r2SCAN+rVV10 predicts that YZrSb [I4/mmm] has a modulus of rigidity (G) of 46 GPa and an E-modulus of 116 GPa.

r2SCAN+rVV10 gives CuAu-ordered GaAlAs2 [No. 115] a density of 4.53 g/cm^3, a formation energy with respect to competing phases of 4 meV/atom and a cohesive energy of 3.74 eV per atom.

r2SCAN meta-GGA predicts that BaPd2In3 [No. 63] has a net magnetic moment μ of 0.00 Bohr magnetons per atom.

r2SCAN, against HSE06's band edges gives antisite aluminum on the gallium sublattice in GaAl3O6 [No. 2] a donor energy level below the bottom of the conduction band of 5.08 eV and a min(ET − EV, EC − ET) for the deepest defect level of 0.68 eV.

the study of a defect (r2SCAN, against HSE06's band edges) predicts that hydrogen in an interstitial position in chalcopyrite ZnGeSb2 has a formation energy of the defect with the Fermi level at mid-gap, under growth conditions that favour it of 1.83 eV.

r2SCAN+rVV10, against HSE06's band edges predicts that germanium on the phosphorus site in Ba3P2 [No. 122] has a min(ET − EV, EC − ET) for the deepest defect level of 0.31 eV and a Ge donor ionization energy of 0.31 eV.

r2SCAN meta-GGA gives the (010) surface of NbAu3 [No. 59] a work function of 4.81 eV.

r2SCAN+rVV10 gives CuSi2P3 [No. 9] a density of 3.32 g/cm^3, a formation energy with respect to competing phases of -103 meV/atom and a cohesive energy of 4.34 eV per atom.

r2SCAN meta-GGA predicts that the (311) surface of La3Ga [Pm-3m] has a work function of 2.81 eV.

r2SCAN meta-GGA gives a neutral missing tungsten atom in WTc2Ru5 [No. 38] a change in total cell magnetization due to one vacancy of 0.00 Bohr magnetons.

r2SCAN meta-GGA predicts that PrFeSi [No. 129] has an atomic volume of 20.1 Å³ per atom.

r2SCAN meta-GGA predicts that the (100) surface of pyrite-type RhTe2 has an E_surf of 0.44 J/m2.

a hydrogen-like model (on r2SCAN+rVV10's band mass) gives interstitial Au in In7AlSb8 [F-43m] (remark: a hydrogen-like estimate) a donor energy level below the bottom of the conduction band of 0.00 eV and a min(ET − EV, EC − ET) for the deepest defect level of 0.00 eV.

RPBE gives the (100) surface of ZnCr2O4 [Fd-3m] an energy of hydrogen adsorption with the revised Perdew–Burke–Ernzerhof (RPBE) functional of -0.43 eV, an energy of oxygen adsorption with the revised Perdew–Burke–Ernzerhof (RPBE) functional of 0.49 eV and a RPBE adsorption energy difference E_ads(H) − E_ads(O) of -0.92 eV.

r2SCAN+rVV10 gives In3SbS2 [Cc] a net magnetic moment μ of 0.00 Bohr magnetons per atom.

r2SCAN meta-GGA predicts that Pr5Bi4Te [No. 87] has a ΔHf of -1.34 eV per atom.